DFT results

clean Si(001)-2×1, reaction GeH3CH3(g) → GeH2CH3* + H* (dissociative adsorption) at neighbouring atoms of two dimers in one row (bare Si and bare Si), 2.36 nm² cell; transition-state theory on HSE06-D3(BJ)//r2SCAN+rVV10 (remark: r2SCAN+rVV10 missed its lab check on barriers); common logarithm of the rate constant in s⁻¹ for the adsorbed reactant to cross the barrier at 800 °C 10.3; common logarithm of the rate constant in s⁻¹ for the adsorbed reactant to cross the barrier at 1000 °C 10.6